Simulation summary

With a dielectric-dependent hybrid + SOC, we obtain for La0.5Bi0.5Sc0.25In0.75O3/BiSc0.25In0.75O3 on La0.5Bi0.5Sc0.25In0.75O3(001) (remark: this method failed a lab check: barrier for electrons) an electron barrier from the first layer into the second of -0.344 eV.
With r²SCAN with HSE06 band edges, we obtain for Nb3Au2 on AlN(10-10) (remark: this method failed its lab check) an electron barrier of 2.56 eV and a hole barrier of 3.04 eV.
With r²SCAN+rVV10, we obtain for Pm-3m RuAl(100) on Fddd Sc2Se3(111) a shortest distance across of 2.40 Å and an interface dipole of -0.77 eV.
Calculations on the a-SiO2/Au3Ga interface with r²SCAN with HSE06 band edges (remark: a learned potential made the glass; doubtful) yield a hole barrier of 4.786 eV.
With r²SCAN, we obtain for the HfSi/c-BN(110) metal-semiconductor junction an interface energy of 2.47 J/m².
With r²SCAN+rVV10, we obtain for a film of MgAl2O4(110) (Fd-3m) on IrO2(100) (P42/mnm) (remark: this method missed its lab check) a static permittivity of the film along the normal of 7.91.
Calculations on a film of Ca3SiO(100) (Pnma) on Y2SiO5(20-1) (C2/c) with r²SCAN+rVV10 yield a work of separation of 1.13 J/m², a shortest distance across of 2.28 Å and an interface dipole of 0.30 eV.
With r²SCAN+rVV10, we obtain for a film of ZrMo2(111) (Fd-3m) on TiS3(10-1) (P21/m) a shortest distance across of 2.28 Å and an interface dipole of -1.24 eV.
Calculations on Ni(001) on MoO3(100) (molybdite structure) with r²SCAN+rVV10 (remark: this method failed a lab check: a work of adhesion's change between two substrates) yield a work of separation of 1.55 J/m², a work of adhesion (at most twice the metal's surface energy) of 1.55 J/m² and a contact angle of 118 degrees.
With r²SCAN with HSE06 band edges, we obtain for the PdSi/Si(111) metal-semiconductor junction, with interfacial Y (remark: this method failed its lab check) an electron barrier of 0.67 eV and a hole barrier of 0.45 eV.
Calculations on the HfCo/diamond(100) metal-semiconductor junction with r²SCAN yield an interface energy of 3.21 J/m².
With r²SCAN with HSE06 band edges, we obtain for the Yb/diamond(100) metal-semiconductor junction (remark: this method failed its lab check) an electron barrier of 4.43 eV and a hole barrier of 0.86 eV.
With r²SCAN+rVV10, we obtain for the Ca2N/1L WS2 contact a unrelaxed work of separation of 1.399 J/m², a spacing of 2.59 Å, a work function of the contact of 3.568 eV and a change of vacuum level on adding the sheet of 0.817 eV.
With r²SCAN+rVV10 with HSE06 band edges, we obtain for AlGaN2(100) (Pmc21) [wurtzite (11-20)] grown on ZnS(110) (F-43m) a valence offset (film less substrate) of -0.03 eV and a conduction offset (film less substrate) of 0.95 eV.
Calculations on a film of Ta2O5(100) (C2/c) on MgV2O6(001) (C2/m) with r²SCAN+rVV10 yield a work of separation of 0.89 J/m², a shortest distance across of 1.84 Å and an interface dipole of 0.71 eV.
Calculations on monolayer ZrSe2 on HfSiS with r²SCAN+rVV10 yield a unrelaxed work of separation of 0.274 J/m², a spacing of 3.283 Å, a work function of the contact of 4.736 eV and a change of vacuum level on adding the sheet of 0.461 eV.